DFT results

β-Si3N4, Fe replacing Si, charge +1, spin 5/2, about Cs symmetry, nucleus: Si with 4 N at 1.72 to 1.74 Å, 3.1 Å from the atom with the most spin, mean of 2 alike | DD-PBE0 on HSE06 geometries (remark: a state with opposed spins is lower; not HSE06's ground state) | net spin on the atom (in its Voronoi cell) 0.014 electrons